Calculated properties

formula & case & functional & remark & result \\
\hline
gaseous WO2(NEt2)2 & name: bis(diethylamido)dioxotungsten & G0W0@ωB97X-D3(BJ)//ωB97X-D3(BJ) & not checked against measurements & ionization energy of occupied level 19, counted from the highest, degenerate levels grouped 16.3 eV; ionization energy of occupied level 20, counted from the highest, degenerate levels grouped 16.8 eV; ionization energy of occupied level 21, counted from the highest, degenerate levels grouped 19.3 eV; ionization energy of occupied level 22, counted from the highest, degenerate levels grouped 21.1 eV; ionization energy of occupied level 23, counted from the highest, degenerate levels grouped 23.1 eV; ionization energy of occupied level 24, counted from the highest, degenerate levels grouped 24.7 eV \\
gaseous Ru(Me-amd) & name: (N,N'-dimethylacetamidinato)ruthenium & G0W0@ωB97X-D3(BJ)//ωB97X-D3(BJ) & not checked against measurements; a ground state's spin is unsure & ionization energy of occupied level 19, counted from the highest, degenerate levels grouped 15.2 eV; ionization energy of occupied level 20, counted from the highest, degenerate levels grouped 15.6 eV; ionization energy of occupied level 21, counted from the highest, degenerate levels grouped 15.8 eV; ionization energy of occupied level 22, counted from the highest, degenerate levels grouped 16.8 eV; ionization energy of occupied level 23, counted from the highest, degenerate levels grouped 20.7 eV; ionization energy of occupied level 24, counted from the highest, degenerate levels grouped 22.5 eV \\
gaseous Ni(iPr-amd) & name: (N,N'-diisopropylacetamidinato)nickel & G0W0@ωB97X-D3(BJ)//ωB97X-D3(BJ) & not checked against measurements & ionization energy of occupied level 19, counted from the highest, degenerate levels grouped 12.2 eV; ionization energy of occupied level 20, counted from the highest, degenerate levels grouped 12.5 eV; ionization energy of occupied level 21, counted from the highest, degenerate levels grouped 12.5 eV; ionization energy of occupied level 22, counted from the highest, degenerate levels grouped 13.3 eV; ionization energy of occupied level 23, counted from the highest, degenerate levels grouped 13.5 eV; ionization energy of occupied level 24, counted from the highest, degenerate levels grouped 13.8 eV \\
gaseous Mo(allyl)3 & name: tris(allyl)molybdenum & G0W0@ωB97X-D3(BJ)//ωB97X-D3(BJ) & not checked against measurements & ionization energy of occupied level 19, counted from the highest, degenerate levels grouped 16.2 eV; ionization energy of occupied level 20, counted from the highest, degenerate levels grouped 17.9 eV; ionization energy of occupied level 21, counted from the highest, degenerate levels grouped 18.6 eV; ionization energy of occupied level 22, counted from the highest, degenerate levels grouped 21.2 eV; ionization energy of occupied level 23, counted from the highest, degenerate levels grouped 21.6 eV; ionization energy of occupied level 24, counted from the highest, degenerate levels grouped 24.5 eV \\
gaseous Zr(NEtMe)4 & name: tetrakis(ethylmethylamido)zirconium (TEMAZ) & G0W0@ωB97X-D3(BJ)//ωB97X-D3(BJ) & not checked against measurements & ionization energy of occupied level 19, counted from the highest, degenerate levels grouped 21.2 eV; ionization energy of occupied level 20, counted from the highest, degenerate levels grouped 23.6 eV; ionization energy of occupied level 21, counted from the highest, degenerate levels grouped 26.7 eV; ionization energy of occupied level 22, counted from the highest, degenerate levels grouped 35.5 eV \\
gaseous NbF5(SMe2) & name: (dimethyl sulfide)pentafluoroniobium & G0W0@ωB97X-D3(BJ)//ωB97X-D3(BJ) & not checked against measurements & ionization energy of occupied level 19, counted from the highest, degenerate levels grouped 35.2 eV; ionization energy of occupied level 20, counted from the highest, degenerate levels grouped 36.2 eV \\
gaseous SiMe2(NHtBu) & name: (tert-butylamido)dimethylsilicon & G0W0@ωB97X-D3(BJ)//ωB97X-D3(BJ) & not checked against measurements & ionization energy of occupied level 19, counted from the highest, degenerate levels grouped 21.9 eV; ionization energy of occupied level 20, counted from the highest, degenerate levels grouped 22.3 eV; ionization energy of occupied level 21, counted from the highest, degenerate levels grouped 22.6 eV; ionization energy of occupied level 22, counted from the highest, degenerate levels grouped 24.2 eV; ionization energy of occupied level 23, counted from the highest, degenerate levels grouped 27.4 eV \\
gaseous IrCp(cod) & name: (1,5-cyclooctadiene)(cyclopentadienyl)iridium & G0W0@ωB97X-D3(BJ)//ωB97X-D3(BJ) & not checked against measurements & ionization energy of occupied level 19, counted from the highest, degenerate levels grouped 17.7 eV; ionization energy of occupied level 20, counted from the highest, degenerate levels grouped 18.1 eV; ionization energy of occupied level 21, counted from the highest, degenerate levels grouped 19.1 eV; ionization energy of occupied level 22, counted from the highest, degenerate levels grouped 20.9 eV; ionization energy of occupied level 23, counted from the highest, degenerate levels grouped 21.6 eV; ionization energy of occupied level 24, counted from the highest, degenerate levels grouped 22.7 eV \\